First-principles data

- α-AlF$_3$(01-12) + 1 AlF$_3$, reaction Al* + 3 F* + 2 NMe3(g) → AlF3(NMe3)2(g) at the added Al atom (originally bonded to 5 F), surface unit cell of 1.92 nm²: HSE06-D3(BJ)//r2SCAN+rVV10 (remark: not checked against measurements) net reaction energy per atom removed 0.26 eV
- (100) surface of HfF$_4$, reaction Hf* + 4 F* + 4 Ga(NMe2)3(g) → Hf vacancy + Hf(NMe2)4(g) + 4 GaF(NMe2)2(g) at a top Hf atom (originally bonded to 6 F), surface unit cell of 1.52 nm²: ωB97M-V//r2SCAN+rVV10 (remark: r2SCAN+rVV10 missed its lab check on which materials etch) net reaction energy per atom removed 5.61 eV